DFT results

Q: What does HISS give for the (110) face of cubic NaCdAs (F-43m, no. 216) (18.4 Å film)?
A: The ionization energy is 4.07 eV.

Q: What does GGA-PBEsol give for a neutral oxygen vacancy (next to 2 Ca and 2 Sn) in monoclinic CaSnO3 (P2_1/c, no. 14) (40-atom cell)?
A: The mean outward relaxation of the nearest neighbours around the defect is 0.002 Å and the max. displacement of host atoms is 0.193 Å.

Task: estimate the r²SCAN result for titanium-site manganese in rhombohedral Ti2Nb2C3N (R-3m, no. 166) (1 in 8).
Answer: a 3.095 Å, c 30.29 Å, mean dopant-site bond length (CN = 6) 2.163 Å and per-atom volume change ΔV/V_0 -0.831 %

Q: What does PET-MAD-S 1.6 (machine-learned potential) give for bismuth-site arsenic (site 1 of 3) in monoclinic La6SbBi5 (C2/m, no. 12) (1 in 15)?
A: The substitution energy is -0.78 eV.

Task: estimate the r²SCAN result for gold-site zinc in orthorhombic NaAuGe (Imm2, no. 44) (1 in 8).
Answer: substitution energy 0.39 eV

Task: estimate the GGA-PBEsol result for the (100) face of tetragonal BaIr2GaSn (P4/nmm, no. 129) (8.9 Å film).
Answer: work function φ 3.56 eV

Task: estimate the r²SCAN result for Cu3NiTe2Se2 (Cmm2).
Answer: formation energy from the elements -0.13 eV per atom

Task: estimate the GGA-PBEsol result for vanadium-site tantalum in monoclinic NaZr2VF11 (C2/m, no. 12) (1 in 4).
Answer: total spin moment m_s of the cell 6 Bohr magnetons and largest single-site spin moment (m_max) 2.285 Bohr magnetons

Q: What does HSE06+D3(BJ) give for a sheet of Ge3AsP2 (C2/m) (2 layers)?
A: The ionization energy is 5.46 eV.

Q: What does MACE-MPA-0 (machine-learned potential) give for NaGeBiTe3 (P3m1)?
A: The polycrystalline shear modulus in the Voigt-Reuss-Hill approximation is 15.88 GPa, the VRH-averaged elastic modulus E is 40.62 GPa, the c11 is 57.26 GPa, the c12 is 18.85 GPa, the c13 is 20.52 GPa and the c33 is 43.22 GPa.

Task: estimate the r²SCAN result for tetragonal PdRh2S4 (I4_1/amd, no. 141).
Answer: average DOS within approximately ±0.4 eV of the Fermi level 0.583 states/eV per atom

Task: estimate the GGA-PBEsol result for the (001) face of orthorhombic V11Co (Immm, no. 71) (12.3 Å film).
Answer: surface energy per unit area 2.96 J/m2